DFT results

| Compound | Case | Functional | Remark | Common logarithm of the rate coefficient for the reverse process (per second) at 250 °C | E_a for desorption of the gaseous product (Arrhenius, 250 °C) [eV] | log10[k_des(product) (s⁻¹)] at 250 °C | log10 γ (γ = reaction probability per collision) at 250 °C |
|---|---|---|---|---|---|---|---|
| amorphous HfO₂ surface bearing 6.7 OH groups per nm² | reaction O-H* + Hf(MeCp)2Me2 → O-Hf(MeCp)2Me* + CH4 (Hf(MeCp)2Me2 = dimethylbis(methylcyclopentadienyl)hafnium) at a full inhibitor layer of bis(dimethylamino)dimethylsilane (bound by SiMe2(NMe2)2 + H* → SiC4H12N* + C2H7N; 1.7 per nm²), 1.19 nm² cell, gas at 10 Pa | transition-state theory on HSE06-D3(BJ)//r2SCAN+rVV10 | not checked against measurements; one patch of a glass that a learned potential made; with estimated vibrations | -15.0 | 0.19 | 11.1 | -16.7 |